rocksalt CdO(001) slab, film 21.2 angstroms in thickness by PBEsol+SOC (remark: doubtful) => work function 5.00 eV
In$_{6}$GaP$_{3}$As$_{4}$ [R3m], Ge dopant on an In site (GeIn) (site 3 of 6), Ge doping level: 5.56% by HSE06 (remark: doubtful) => net spin moment of the cell 0.000 μB, largest spin moment on one atom 0.000 μB
Cd$_{4}$HgSeTe$_{4}$ [Cm], vanadium dopant on a Cd site (site 4 of 4), on 1 of 12 sublattice sites by r²SCAN+D3(BJ)-ATM => substitution energy 0.79 eV
YZnAsO [R-3m], (11-20) surface, 7.8 Å film by r2SCAN => ionization potential 4.27 eV
Sr3PbO4 [Pm-3m] by B1WC (remark: doubtful: it includes the strain energy of another functional's geometry) => energy of mixing from SrO and PbO in the Fm-3m structure -40.90 meV/atom
La$_{2}$IrAgZn [P-1], neutral Zn-on-La antisite defect (ZnLa) (3-fold site), supercell of 30 atoms by PBEsol => density of states within about 0.4 eV of the Fermi level 0.662 states/eV per atom
Fe$_{2}$PdNi$_{6}$, (001) slab, ca. 7 Å thick, in the ordered crystal's own setting, outermost Ni sites occupied by Pt by PBEsol => calculated band gap 0.00 eV
InGa2AlSe4 [P3m1], neutral Ga-on-In antisite (next to 1 Ga and 3 Se), 48-atom cell, from the pure elements by rVV10 => defect formation energy -0.30 eV
NaAgZn$_{2}$In$_{2}$S$_{6}$ [Pm] by r2SCAN => volume 23.4 Å³ per atom
BaLaTe2 [R-3m], (11-20) surface, 11.6 Å film by rMS-RPBEl (remark: doubtful: it includes the strain energy of another functional's geometry) => surface energy 0.50 J/m²
MgIr$_{4}$(110) slab [I4/m], film 4.3 angstroms in thickness by LDA => work function 4.84 eV
B3 MgSe by AFQMC => volume 26.0 Å³ per atom
InAl$_{3}$PAs$_{3}$(11-20) slab [R3m], film 4.1 angstroms in thickness by LDA => electron affinity 3.76 eV
CoNi$_{5}$(010) slab [Cmmm], film 10.4 angstroms in thickness by r2SCAN => density of states within about 0.2 eV of the Fermi level 1.084 states/eV per atom, spin polarisation near the Fermi level -79.18 %, largest spin moment on one atom 2.074 μB
Ca2PdAu, (110) film, about 10 Å thick, with Mg for the outermost Ca by HSE12 (remark: doubtful) => density of states within about 0.2 eV of the Fermi level 0.331 states/eV per atom
Zr4InC2S [P-6m2], neutral C interstitial, 32-atom cell by MGGAC (remark: doubtful: the average over energy may be far from the value at the Fermi level itself, and can even change the other way) => density of states within about 0.4 eV of the Fermi level 0.330 states/eV per atom
Sr$_{2}$MgRhO$_{6}$ [I4/m] by PBEsol (remark: not the ground state; doubtful) => bulk modulus 133 GPa
W2MoAl3N6 [P3m1], Ru substituting for Mo, 1 in 4 by r2SCAN => lattice constant a 3.014 Å, lattice constant c 16.96 Å, mean distance from the doped site to its 4 nearest neighbours 2.077 Å, change in volume per atom -0.093 %
TiPdNiSn(110) slab [F-43m], film 11.0 angstroms in thickness by HSE06 => work function 4.36 eV
PdIn$_{2}$(010) slab [Fddd], film 12.3 angstroms in thickness by vdW-DF3-opt2 (remark: doubtful: it includes the strain energy of another functional's geometry) => surface energy 0.91 J/m²
Y$_{3}$C$_{2}$, (11-20) slab, approximately 7 Å thick, with Lu on the outermost Y sites by r2SCAN => density of states within about 0.2 eV of the Fermi level 0.361 states/eV per atom
PbCd$_{3}$Se$_{4}$ [I-42m] by SOGGA => calculated band gap 1.15 eV
CaFAt [P4/nmm], sheet, 1 layer by HSE06+D3 => cleavage energy 0.17 J/m²
Ru$_{2}$Co$_{5}$(10-11) slab [R-3m], film 11.0 angstroms in thickness by r²SCAN+rVV10 => work function 4.72 eV